DFT results

orthorhombic SrCa2Cr3Ni3P6 (F222, no. 22), at 3 GPa | r²SCAN | cell parameter a 5.360 Å | cell parameter along the b axis 10.96 Å | cell parameter along the c axis 16.08 Å | mass density 4.822 g/cc | average nearest-neighbor distance 2.398 Å | smallest first-neighbour distance of strontium 3.113 Å
trigonal V2W4C3N3 (P3m1, no. 156) | r²SCAN | volume 9.9 Å³/atom
triclinic N (P-1, no. 2) | rev-vdW-DF2 | cell parameter along the c axis 5.242 Å | mass density 1.109 g/cc | average nearest-neighbor distance 1.108 Å | smallest first-neighbour distance of nitrogen 1.108 Å | longest N–neighbour distance in the first coordination sphere 1.108 Å; vs measured: N2 (solid): density = 1.026 g/cm³ (solid)
monoclinic Cd2SnGeP2Bi2 (C2, no. 5) | PBEsol | arithmetic mean of the Voigt and Reuss shear moduli 16.71 GPa | polycrystalline Young's modulus (Hill) 44.89 GPa | polycrystalline Poisson's ratio ν (Hill average) 0.343 | longitudinal sound velocity v_l (polycrystalline) 3.296 km/s | transverse wave speed c_T in a polycrystalline solid 1.610 km/s | elastic Debye temperature θ_D 175.6 K
orthorhombic C4H6I2N2Zn (Cmcm, no. 63), at 8 GPa | vdW-DF3-opt2 | calculated VBM–CBM gap 2.55 eV
hexagonal Co3Pd (P-6m2, no. 187), no spin | LDA | electronic density of states near the Fermi level (within about 0.2 eV) 3.082 states/eV per atom | average band velocity magnitude at E_F 1.611 10⁵ m/s
Mg2Pb2P3As (C2), on the lattice of Mg2Sn2P3As | r²SCAN | bulk modulus B_0 66 GPa
tetragonal Co4CuIn3 (P4/mmm, no. 123) | PBEsol+SOC | calculated VBM–CBM gap 0.00 eV
RuNi3Rh3Al (R3m) | SevenNet-0 (machine-learned potential) | softest optical mode frequency at q = 0 (negative if unstable) 74.07 cm-1
cubic RhPtAgAl (F-43m, no. 216), at 10 GPa | PBEsol | volume 14.2 Å³/atom
tetragonal Fe6RuGe (P4/mmm, no. 123) | PET-OMat-S (machine-learned potential) | volume 12.0 Å³/atom
orthorhombic W5Sn (Cmmm, no. 65) | PET-MAD-S 1.6 (machine-learned potential) | E_f 0.35 eV/atom
WMoS3Se, nanosheet | r²SCAN | softest optical mode frequency at q = 0 (negative if unstable) 127.4 cm-1
monoclinic Ba2GeS3 (C2/c, no. 15), on the lattice of Sr2GeS3 | r²SCAN | average nearest-neighbor distance 2.702 Å | avg. NN distance at the Ba site (6 neighbors) 3.033 Å
monoclinic SnS (P21/m, no. 11), +3% biaxial strain in the (010) plane, other dimensions held | HSE06 | average nearest-neighbor distance 2.626 Å | smallest first-neighbour distance of sulfur 2.626 Å | longest S–neighbour distance in the first coordination sphere 3.407 Å
tetragonal Ag4CuAuNb2Te8 (I-4m2, no. 119) | revPBE0 | calculated VBM–CBM gap 2.39 eV
Mo2Co3Al (Cmmm), at 6 GPa | vdW-DF2 | calculated VBM–CBM gap 0.00 eV
HgBrI (Cmc21) | LDA | volume 32.0 Å³/atom
3R-AgInO2 | ωB97X | calculated VBM–CBM gap 6.49 eV; vs measured: band gap = 2.0 eV
CuGeP2 (Pmm2) | BEEF-vdW (remark: doubtful: it includes the strain energy of another functional's geometry) | energy difference ΔE with respect to the I-42d ordered configuration -20.00 meV per atom
monoclinic C10H10Br4 (P21/c, no. 14), at 6 GPa | rVV10 | calculated VBM–CBM gap 2.25 eV
monoclinic Ga2Al4N3As3 (Cm, no. 8) | r²SCAN | E_f -0.57 eV/atom
hexagonal Ti3Al (P63/mmc, no. 194), +3.6% shear strain between [1-100] and [0001] | EAM (force field) | strain energy 1.792 meV per atom | shear stress 0.862 GPa
rhombohedral MoNi3Ag4 (R3m, no. 160), on the lattice of CoNi3Ag4 | r²SCAN | electronic density of states near the Fermi level (within about 0.2 eV) 0.737 states/eV per atom | spin polarisation of the electronic states near the Fermi level -37.56 % | largest single-site spin moment (m_max) 0.767 Bohr magnetons